{"formula": "Ru2P2Se", "sg": "P6_3/mmc, #194", "xc": "r2SCAN+rVV10", "calculated energy band gap [eV]": 0.2}
{"formula": "LiAl(CO3)2·10H2O", "sg": "P-1", "xc": "HSE06 hybrid DFT", "calculated energy band gap [eV]": 6.9}
{"formula": "HfAlLaCaO6", "sg": "P2_1, #4", "xc": "HSE06 hybrid DFT", "calculated energy band gap [eV]": 6.6}
{"formula": "Cd2Mn4Ba3As4", "sg": "I4/mmm, #139", "xc": "r2SCAN meta-GGA", "calculated energy band gap [eV]": 0.0}